Within r2SCAN, Pt3Ca2Si (R-3m, No. 166) is found to have an ωp (E ∥ a) of 4.0 eV and a ħω_p,c of 6.5 eV.